First-principles data

Crystal, Space group, System, Functional, Remark, Result, measured
Sc3In3Ga2N8, P2/m, -, GGA-PBEsol, -, "relative permittivity ε_r (electronic contribution, averaged over directions) 9.591; direction-averaged n(0) 3.097", -
Cd₂MgTe₄Zn, Cm, (010)-plane biaxial strain: +3%, r²SCAN, doubtful, "relative permittivity ε_r (electronic contribution, averaged over directions) 6.942; direction-averaged n(0) 2.635", -
Mg2Cd4S3Se3, P3m1, at 4.5 GPa, r2SCAN+D3(BJ), -, "relative permittivity ε_r (electronic contribution, averaged over directions) 5.170; direction-averaged n(0) 2.274", -
tetragonal double perovskite strontium zinc tungstate, -, -, GGA-PBEsol, -, "relative permittivity ε_r (electronic contribution, averaged over directions) 4.845; direction-averaged n(0) 2.201; linear birefringence (e-ray index minus o-ray index) 0.010; lowest Γ-point phonon frequency excluding acoustic modes (imaginary reported as negative) -28.48 cm^-1", -
CaGeO3, R-3, -, LDA, -, "relative permittivity ε_r (electronic contribution, averaged over directions) 3.788; direction-averaged n(0) 1.946; linear birefringence (e-ray index minus o-ray index) -0.065", -
ε-Bi2O3, Pccn, -, r²SCAN, -, "relative permittivity ε_r (electronic contribution, averaged over directions) 5.132; direction-averaged n(0) 2.265", Bi2O3 (cubic): refractive index = 2.42 (at 589 nm)
LiBrF2, P63/mmc, -, r2SCAN+D3(BJ), doubtful, "relative permittivity ε_r (electronic contribution, averaged over directions) 2.673; direction-averaged n(0) 1.635", -
Al₄As₂PSb, I4̄2m, -, GGA-PBEsol, doubtful, "relative permittivity ε_r (electronic contribution, averaged over directions) 10.04; average lattice thermal conductivity at 300 K 30.62 W/m·K; κ_ph(300 K) perpendicular to the c axis 31.57 W/m·K; κ_L along the c axis at 300 K 28.72 W/m·K; lattice thermal conductivity (κ_xx + κ_yy + κ_zz)/3 at 300 K with one isotope per element 31.05 W/m·K; direction-averaged n(0) 3.169", -
Na₃SSe₃Ta, R3m, -, r²SCAN, -, "relative permittivity ε_r (electronic contribution, averaged over directions) 2.389; direction-averaged n(0) 1.546; linear birefringence (e-ray index minus o-ray index) -0.021", -
H₂I₄KRb, I422, -, GGA-PBEsol, -, "relative permittivity ε_r (electronic contribution, averaged over directions) 3.568; direction-averaged n(0) 1.889; linear birefringence (e-ray index minus o-ray index) -0.295", -
Ba₂BiCaNa₃P₂, Amm2, -, r2SCAN+D4, doubtful, "relative permittivity ε_r (electronic contribution, averaged over directions) 8.153; direction-averaged n(0) 2.855", -
As₂CsMg₃PZn, Pmm2, -, r²SCAN, -, "relative permittivity ε_r (electronic contribution, averaged over directions) 6.926; direction-averaged n(0) 2.632", -
Cs₃AuO (cesium auride oxide), P6₃/mmc, -, GGA-PBEsol, -, "relative permittivity ε_r (electronic contribution, averaged over directions) 4.871; direction-averaged n(0) 2.207", -
Ba₄InSb₄Tl₃, Cm, -, r²SCAN, doubtful, "relative permittivity ε_r (electronic contribution, averaged over directions) 12.50; direction-averaged n(0) 3.536", -
NaHClF, Pmn21, -, GGA-PBEsol, -, "relative permittivity ε_r (electronic contribution, averaged over directions) 2.225; direction-averaged n(0) 1.492", -
LiO₆Pb₂Sc, R3, -, GGA-PBEsol, doubtful, "relative permittivity ε_r (electronic contribution, averaged over directions) 6.286; direction-averaged n(0) 2.507", -
C₂GeMg₃N₆, C2/m, -, GGA-PBEsol, doubtful: it relaxed to a cell whose proportions differ from the given one's by over 8%, "relative permittivity ε_r (electronic contribution, averaged over directions) 4.193; direction-averaged n(0) 2.048", -
ZnCN₂ (zinc cyanamide), I4̄2d, -, r2SCAN+D3(BJ)-ATM, -, "relative permittivity ε_r (electronic contribution, averaged over directions) 3.467; direction-averaged n(0) 1.862; linear birefringence (e-ray index minus o-ray index) 0.445", -
BaSr3Mg2AsP3, Cm, -, r²SCAN, -, "relative permittivity ε_r (electronic contribution, averaged over directions) 7.212; direction-averaged n(0) 2.685", -
FH₂Na₃, I4/mmm, -, r²SCAN, -, "relative permittivity ε_r (electronic contribution, averaged over directions) 2.443; direction-averaged n(0) 1.563; linear birefringence (e-ray index minus o-ray index) -0.026", -
InN₅Sc₃Y, Imm2, -, GGA-PBEsol, doubtful, "relative permittivity ε_r (electronic contribution, averaged over directions) 10.46; average lattice thermal conductivity at 300 K 8.863 W/m·K; lattice thermal conductivity (κ_xx + κ_yy + κ_zz)/3 at 300 K with one isotope per element 8.867 W/m·K; direction-averaged n(0) 3.233", -
Mg₆S₅Se, P6̄2m, -, r²SCAN, -, "relative permittivity ε_r (electronic contribution, averaged over directions) 5.074; direction-averaged n(0) 2.252; linear birefringence (e-ray index minus o-ray index) 0.002", -
KNa2PO3S, Cm, "-1.5% biaxial strain in the (001) plane, other dimensions held", r2SCAN+D3(BJ), -, "relative permittivity ε_r (electronic contribution, averaged over directions) 2.671; direction-averaged n(0) 1.634", -
S₂SbSc, P1, -, GGA-PBEsol, doubtful, "relative permittivity ε_r (electronic contribution, averaged over directions) 11.02; direction-averaged n(0) 3.320", -